C2H6Zn [P2_1/c], 6 GPa by HSE06+D3 -> lowest optical phonon frequency at Γ (imaginary shown as negative) 73.92 cm^-1
CuAl2PSe2 [I-4m2] by SevenNet-0 (machine-learned potential) -> lowest optical phonon frequency at Γ (imaginary shown as negative) 64.88 cm^-1
Mn3Fe2Co [Pm] by PET-OMat-S (machine-learned potential) -> lowest optical phonon frequency at Γ (imaginary shown as negative) 60.03 cm^-1
Li2CP2 [I4/mmm] by PBEsol -> lowest optical phonon frequency at Γ (imaginary shown as negative) 80.53 cm^-1
Sr2Ni2As2N [C2/m] by PBEsol -> lowest optical phonon frequency at Γ (imaginary shown as negative) 78.90 cm^-1
AgCd [Pm-3m], +2.25% biaxial strain in the (001) plane, other dimensions held by PET-OMat-S (machine-learned potential) -> lowest optical phonon frequency at Γ (imaginary shown as negative) 104.8 cm^-1
silicon(IV) oxide (SiO2) [Ia-3d], (111)-plane biaxial strain: +1.5%, cell clamped out of plane by r2SCAN -> lowest optical phonon frequency at Γ (imaginary shown as negative) 51.84 cm^-1
Mg2SiTe4 [I-42m] by WC -> lowest optical phonon frequency at Γ (imaginary shown as negative) 54.65 cm^-1
GaBiTe2 [R-3m] by MACE-MPA-0 (machine-learned potential) -> lowest optical phonon frequency at Γ (imaginary shown as negative) 45.01 cm^-1
Sr4CdS5 [I4/mmm] by PET-OMat-S (machine-learned potential) -> lowest optical phonon frequency at Γ (imaginary shown as negative) -87.07 cm^-1
GeSi11 [P31m] by PET-OMAD-S (machine-learned potential) -> lowest optical phonon frequency at Γ (imaginary shown as negative) 78.24 cm^-1
OsIn2 [Fddd] by PET-OMAD-S (machine-learned potential) -> lowest optical phonon frequency at Γ (imaginary shown as negative) 44.62 cm^-1